brucite-type H2FeO2 was studied in rev-vdW-DF2, where its calculated band gap equals 0.00 eV. LaNiSn [P-62m] was studied in PBEsol, where its density of states within about 0.2 eV of the Fermi level equals 0.349 states/eV per atom.